Calculated properties

the TaO2⁺ + I + 2e⁻ channel in electron ionization of gaseous TaO2I was studied in r²SCAN-D4//ωB97X-D3(BJ) (remark: not checked against measurements), where its Eth (thermochemical, 0 K) equals 11.93 eV.

Within LAK on r²SCAN geometries, a Ga atom (bonded to 5 O at 1.92 to 1.99 Å) (the lower in coupling of 2 such) in amorphous form of Ga2O3 (quenched, defect-free, sample ID 2) (remark: such values missed their lab check; a learned potential made the glass) is found to have a ⁷¹Ga QCC (C_Q) of -13.7 MHz.

The reaction O-H* + HfCl4 → O-HfCl3* + HCl at a full inhibitor layer of (dimethylamino)trimethylsilane (bound by SiMe3(NMe2) + H* → SiC3H9* + C2H7N; 0.7 per nm²) on methylated a-SiO2 (SiOCH model) with 2.8 Si-CH3 and 1.4 OH per nm² (in-plane cell area 1.45 nm²) was studied in optB88-vdW//r²SCAN+rVV10 (remark: not checked against measurements; one patch of a glass that a learned potential made; the slab may have a lower form), where its energy of the transition state with respect to the separated reactants equals 0.08 eV, its energy barrier with respect to the adsorbed state equals 0.70 eV, its change in transition-state energy due to the inhibitor (inhibited − uninhibited, most favorable site on each) equals 0.47 eV, its reaction energy before product desorption, relative to the separated reactants equals -0.24 eV and its E(separated products) − E(separated reactants) equals 0.15 eV.

the reaction Rh(EtCp)(CO)2(g) + 41/2 H2O2(g) → Rh(s) + 9 CO2(g) + 25 H2O(g) was studied in rev-vdW-DF2 (remark: this method missed its lab check, putting depositions too far uphill), where its ΔEel for the reaction equals -63.92 eV, its ΔrG at 200 °C, pi = 1 bar for every gas equals -72.16 eV, its ΔrG at 300 °C, pi = 1 bar for every gas equals -73.79 eV and its ΔrG at 400 °C, pi = 1 bar for every gas equals -75.38 eV.

Within LDA, La–Ti co-doped polar o-phase Hf0.5Zr0.5O2 (Pca2_1) with La on 12.5% and Ti on 6.25% of cation sites, compensated by vacancies on 3.12% of O sites (stress-free cell, one SQS of composition Hf13Zr13La4Ti2O62, uniform +P to -P reversal, polar ↔ spacer layers) (remark: the same calculation in r2SCAN+rVV10 missed its lab check; includes an atom's hop to another site; real films switch at far lower fields) is found to have an intrinsic Ec from the steepest slope of the path (forward) of 9.5 MV/cm and an intrinsic coercive field for backward switching, from the steepest slope of the energy path of 3.8 MV/cm.

Tetrakis(dimethylamido)hafnium adsorbed on a full inhibitor layer of ethanol (bound by EtOH + OH* → C2H5O* + H2O; 5.9 per nm²) on a-HfO2 with a surface OH coverage of 6.7 per nm² (in-plane cell area 1.19 nm²) was studied in rev-vdW-DF2//r²SCAN+rVV10 (remark: not checked against measurements; one patch of a glass that a learned potential made), where its energy change on adsorption of the intact molecule (negative if bound) equals -0.68 eV.

The V_{Si}–C_{Si} pair in 4H-SiC (4H polytype, charge -1, spin 3/2, on the hexagonal site of Si and the quasi-cubic site of Si, about Cs symmetry, nucleus: Si with 4 C at 1.84 to 1.93 Å, 3.52 Å from the atom with the most spin, mean of 2 alike) was studied in HSE06, where its net spin within the atom's Voronoi cell equals 0.012 electrons, its s-projected spin magnetization within the atom's PAW sphere equals -0.003 electrons, its p-orbital spin population in the atom's PAW sphere equals -0.005 electrons and its d-projected spin magnetization within the atom's PAW sphere equals 0.010 electrons.

Within r²SCAN+rVV10, the reaction AsH3(g) → AsH2* + H* (dissociative adsorption) at the two atoms of one dimer (bare Si and bare Si) on clean Si0.75Ge0.25(001)-2×1, strained to the lattice of Si (−1.0%) (2.36 nm² cell) (remark: one random arrangement of the alloy) is found to have a TS distance between the As and Si atoms that become bonded of 2.40 Å, a TS distance between the H and Si atoms that become bonded of 2.14 Å, a d(As–H) at the TS (bond cleaved) of 1.64 Å and a lower bound on ν‡ (imaginary mode, absolute value) of 849 cm⁻¹.

tetragonal (P42/nmc) ZrO2 (clamped to the polar phase's (111) plane at +2% biaxial strain, in its own lowest orientation) was studied in LDA (remark: not checked against measurements), where its orientationally averaged ε∞ equals 5.54.

the Mn(CO)5⁺ + Mn(CO)5 + 2e⁻ channel in electron ionization of gaseous Mn2(CO)10 was studied in PBE0-D3(BJ)//ωB97X-D3(BJ) (remark: the double hybrid and the other functionals disagree), where its Eth (thermochemical, 0 K) equals 9.20 eV.

Trimethoxy(phenyl)silane adsorbed on W (110), bare (lateral cell area 1.13 nm², under 10 Pa of gas) was studied in transition-state theory on r²SCAN+rVV10 (remark: crowded by its periodic images), where its log10 of the equilibrium fractional coverage by the intact molecule at 250 °C, ignoring reactions equals 0.0.

Within HSE06, the point defect La_{Ga} in ZnInGaO4 (space group R3m) (ordered approximant, zero net defect charge) (remark: its small supercell probably lowers the symmetry) is found to have an on-site IFC of La (softest axis) of 18.2 eV/Å², a La self-force constant in the principal direction of intermediate stiffness of 19.2 eV/Å² and an on-site spring constant k_max of lanthanum in the direction of greatest stiffness of 19.2 eV/Å².

Within transition-state theory on r²SCAN+rVV10, the reaction C4H9S* → C4H8 + S* + H* at a full inhibitor layer of butanethiol (bound by BuSH + OH* → C4H9S* + H2O; 4.1 per nm²) on amorphous WO3 with 4.1 OH per nm² (a model of tungsten's native oxide) (1.46 nm² cell) (remark: this method missed its lab check on layers' densities and losses; one patch of a glass that a learned potential made; the loss may only thin the layer) is found to have a log10 of the net rate per site in s⁻¹ at 150 °C, ignoring competing reactions of -7.0, a log10 of the net rate per site in s⁻¹ at 250 °C, ignoring competing reactions of -3.2, a log10 of the net rate per site in s⁻¹ at 350 °C, ignoring competing reactions of -0.7 and a log10 of the net rate per site in s⁻¹ at 450 °C, ignoring competing reactions of 1.2.

Within PBE0-D3(BJ)//ωB97X-D3(BJ), gaseous IBr (name: iodine monobromide) (remark: not checked against measurements; probably a little low, as the bonds to iodine come out too short) is found to have an EA_v of 1.54 eV and a vertical detachment energy of the anion of 3.46 eV.

Within PBE0-D3(BJ)//ωB97X-D3(BJ), the gas-phase dissociative ionization e⁻ + MnMe(CO)4 → MnMe(CO)3⁺ + CO + 2 e⁻ (remark: not checked against measurements; a ground state's spin is unsure) is found to have an Eth (thermochemical, 0 K) of 8.26 eV.

the gas-phase reaction Zn(C2H5)(hfac) → Zn(hfac) + C2H5 (hfac: hexafluoroacetylacetonate) was studied in RPBE//PBE0-D3(BJ) (remark: not checked against measurements), where its reaction enthalpy ΔrH at T = 298 K equals 247.1 kJ mol⁻¹.

The etch step (*Si)2(*SiCl)CCl + HCl(g) → (*Si)(*SiCl)CHCl + *SiCl (HCl breaking the C-Si back bond; C in place of the reacting Si atom) on dimerized Si(100)-(2×1) with one terminal Si-Cl bond per dimer atom (A_cell = 1.18 nm²) was studied in HSE06-D3(BJ)//r²SCAN+rVV10 with a ωB97M-V cluster correction (remark: not checked against measurements), where its adsorption energy E_ads before reaction (negative = exothermic) equals -0.16 eV and its E_rxn (product minus isolated reactants) equals -0.28 eV.

Within LAK with a full core hole on r²SCAN geometries, an O atom (neighbours In at 2.04 Å (which has 5 O), In at 2.04 Å (5 O), In at 2.13 Å (6 O); 2.35 Å from the defect) at an O vacancy (charge +2; the missing O was bonded to 3 In and 1 Zn; nearest metals In at 2.3 Å, In at 2.7 Å, Zn at 2.7 Å, In at 2.8 Å and In at 3.4 Å) in a-InGaZnO (In:Ga:Zn = 5:1:3) (smeared by 1 eV, energy axis anchored to the peak position measured for ZnO) (remark: not checked against measurements; a learned potential made the glass; includes a lasting rearrangement of the glass) is found to have a maximum cross-section σ_max of the 1st of 3 O K-edge absorption peaks of 0.89 Mb, a maximum cross-section σ_max of O K-edge absorption peak 2 of 3 of 0.67 Mb and an O K-edge NEXAFS cross section at the 3rd of 3 maxima of 0.41 Mb.

Within CCSD(T)//ωB97X-D3(BJ), the gas-phase ion-pair formation e⁻ + Si(nBu)F2 → SiF2⁻ + nBu⁺ (rearranged) + e⁻ (remark: not checked against measurements) is found to have an Eth (thermochemical, 0 K) of 8.51 eV.

an O vacancy with added N near the interface of amorphous SiO2 on amorphous InGaZnO4 (0.8 Å into the amorphous InGaZnO4 from interface 1) was studied in HSE06 (remark: one site in one model), where its net spin moment of the cell at charge -1 equals 0.00 Bohr magnetons, its minimum bond length at the N atom (N–Si bond), charge state -1 equals 1.691 Å and its intrinsic atomic orbital charge, N atom, q = -1 equals -1.08 e.

Within rev-vdW-DF2, the reaction MoOI2* → MoI2* + O* on Si-terminated tetragonal MoSi2(112) (remark: this method puts whole depositions too far uphill) is found to have a ΔE_rxn (species adsorbed separately) of -0.59 eV.

An O atom (bonded to 2 Si at 1.64 to 1.66 Å with an angle of 138°; 2.1 Å into the amorphous SiO2 from the interface) in a stack of model 2 of the SiO2/Si3N4 interface was studied in HSE06 ΔSCF (remark: atoms' shifts narrowly missed their lab check; one small model of the interface), where its O 1s BE shift (reference: mean peak position inside the amorphous SiO2 film) equals -0.24 eV.

aqueous [Fe(C2H8N2)(H2O)4]²⁺ (octahedral, quintet, ligand bound by 2 amine N; ligand, in any protonation state: ethylenediamine) was studied in B3LYP-D4/C-PCM with 12 explicit outer waters, where its avg. d(Fe–N_amine) equals 2.194 Å, its average Fe–Ow bond distance equals 2.205 Å, its number of solute–outer water hydrogen bonds with the solute as donor equals 9 and its number of HOH···solute hydrogen bonds from the outer waters equals 4.

bond scission in a free Rh(NH2) molecule yielding Rh and NH2 was studied in B2GP-PLYP-D3(BJ)//ωB97X-D3(BJ) (remark: not checked against measurements; a ground state's spin is unsure; an atom's spin-orbit lowering may be too small), where its dissociation energy at 0 K equals 2.49 eV.

Within r²SCAN ΔSCF on r²SCAN+rVV10 geometries, an N atom (in C2CoNO3; bonded to O and Co, and to Ru of the surface) of reacted Co(CO)3(NO) (split into C2CoNO3 (on Al and Ru) and CO (on Ru)) on clean RuAl(110) (adsorption density 1.00 nm⁻²) (remark: its lab check passed, but had no case like this; other products may be lower) is found to have a N 1s core-electron binding energy (CEBE) from EF on a scale anchored to one measured line of 399.97 eV.

Within LDA, magnesium and niobium co-doped zinc blende GaN, 4.17 at.% Mg and 2.08 at.% Nb on the cation sublattice (fully relaxed, single Ga45Mg2NbN48 SQS) (remark: not checked against measurements) is found to have an energy difference from the wurtzite phase, E − E_wurtzite of 22.5 meV per formula unit.

Mo in place of one Ru atom 0.8 Å below the stepped Ru(10-15) surface was studied in RPBE on rescaled rev-vdW-DF2 geometries (remark: the same calculation in rev-vdW-DF2 missed its lab check on pure metals), where its substitutional formation energy E_form (Mo supplied by solid molybdenum, Ru removed to solid ruthenium) equals -0.33 eV and its segregation energy relative to the equivalent site 3.9 Å below the surface (negative if this site is favored) equals 0.01 eV.

The point defect Ag_{Sn} in cassiterite (SnO2) (lowest formation energy configuration for each q) was studied in HSE06 (remark: not checked against measurements), where its V_rel (q = +1, EF = VBM) equals -3.6 Å³, its relaxation volume in charge state +1 with the Fermi level at the conduction band minimum equals 5.2 Å³, its biaxial strain coefficient of the formation energy ((001) plane, tensile strain positive) in charge state +1, Fermi energy at the valence-band maximum equals 73 meV/% and its strain derivative of the defect formation energy under uniaxial tension along [100], charge state +1, Fermi level at the VBM equals 15 meV/%.

the gas-phase ion-pair formation e⁻ + HfCpMe → HfMe⁺ + Cp⁻ + e⁻ was studied in ωB97M-V//ωB97X-D3(BJ) (remark: not checked against measurements; spin-contaminated), where its Eth (thermochemical, 0 K) equals 8.95 eV.

an extra Ru atom in H-free amorphous silicon oxycarbide with 9% C (charge +2, Fermi level at the gap centre, ⟨lowest-energy site⟩ averaged over the simulation cells) was studied in DD-PBE0 on r²SCAN geometries (remark: not checked against measurements; the glass is a bond-switching model; this method may prefer other sites), where its solution energy with a gas-phase Ru atom as reference equals 0.25 eV.

rutile-phase TiO2 containing 2 Al in place of Ti and 1 vacant O site per 8 formula units (lowest arrangement found, (110) film strained 50% of the way to the lattice of MoO2, space group Cm) was studied in PBEsol (remark: not checked against measurements), where its strain energy relative to the unstrained cell equals 45.6 meV per formula unit, its average in-plane stress σ_avg (> 0 for tension) equals 0.3 GPa, its strain applied to the film plane via the basal-plane lattice parameter (tension positive) equals 3.27 % and its in-plane strain imposed via lattice parameter c (positive = tensile) equals -2.96 %.

Within rev-vdW-DF2//r²SCAN+rVV10, the reaction [C5H9O2]* + Ru(tmm)(CO)3 → [C5H9O2]Ru(tmm)(CO)2* + CO (Ru(tmm)(CO)3 = tricarbonyl(trimethylenemethane)ruthenium) at a full inhibitor layer of pivalic acid (bound by tBuCOOH + NH2* → C5H9O2* + NH3; 3.4 per nm²), less one molecule per cell, on amorphous Si3N4 with surface densities of 4.3 NH2 and 4.3 NH per nm² (in-plane cell area 1.16 nm²) (remark: not checked against measurements; its edge-sharing tetrahedra may be unusually reactive; one patch of a glass that a learned potential made; the slab has a lower form) is found to have an energy of the transition state with respect to the separated reactants of 1.28 eV, an energy barrier with respect to the adsorbed state of 1.92 eV, a reaction energy before product desorption, relative to the separated reactants of 1.01 eV and an E(separated products) − E(separated reactants) of 1.03 eV.